According to DFT-PBE, HfN2OSi in Cm has a formation enthalpy of -1.79 eV atom⁻¹.
According to DFT-PBEsol, a neutral B vacancy in cristobalite-type BAsO4 in I-4 (30-atom cell, from the pure elements) has an E_form of 11.25 eV.
According to PET-OMAD-S (machine-learned potential), half-Heusler MgPtSb in F-43m has an atomic volume of 20.6 Å^3/atom.
According to DFT-PBEsol, the (110) surface of CoFe in Pm-3m (5.9 Å film) has a net magnetization of 2.21 μB/atom.
At the DFT-PBEsol level, LaN2OTa in Fmmm shows an atomic volume of 12.9 Å^3/atom.
According to rSCAN, half-Heusler GePtTi (remark: doubtful: it includes the strain energy of another functional's geometry) has a formation enthalpy of -0.96 eV atom⁻¹.
According to DFT-r2SCAN, the (100) surface of Ga2AlSb3 in Imm2 (4.3 Å film) has a calculated band-gap energy of 1.36 eV.
At the DFT-PBEsol level, the neutral tungsten vacancy (next to 1 Ge and 9 Si) in GeSi3W2 in Pm (24-site supercell) shows an average displacement of first-nearest-neighbor atoms away from the defect site of -0.059 angstrom and a largest host-atom relaxation distance of 0.125 angstrom.